Computed values

Crystal & System & Functional & Remark & Standard deviation over atoms of the initial-state Ta 4f shift [eV] \\
\hline
metal-insulator-metal stack (amorphous Al₂O₃, TaN(001) electrodes) & mean line of the regular Ta atoms inside the electrode in a stack & PBEsol on r2SCAN geometries & one small model of the interface; the stack has a lower, rebuilt form & 0.25 \\